Simulation summary

crystal	symmetry	system	theory	result
Co2PdNi	P-6m2	(11-20) surface, 7.7 Å film	rMS-RPBEl	theoretical VBM–CBM gap 0.00 eV
K2CdPbO4	P2/m	neutral Pb vacancy, 32-atom cell	DD-RSH-CAM	theoretical highest occupied to lowest unoccupied eigenvalue gap 0.779 eV; net magnetic moment of the simulation cell (spin only) 4 μB; maximum local spin moment 0.906 μB